{"compound": "clean (110) face of InP", "system": "neutral B atom on In's site, in-plane supercell area 1.47 nm²", "method": "RPBE//r2SCAN+rVV10", "remark": "r2SCAN+rVV10 missed its lab check", "E_seg (layer 6 → top layer), negative if favorable [eV]": -0.45, "segregation energy from the sixth atomic layer to the second atomic layer, negative if favourable [eV]": -0.30, "segregation energy from the sixth atomic layer to the third atomic layer, negative if favourable [eV]": -0.13, "layer-6-to-layer-4 segregation energy, negative values favour segregation [eV]": -0.05}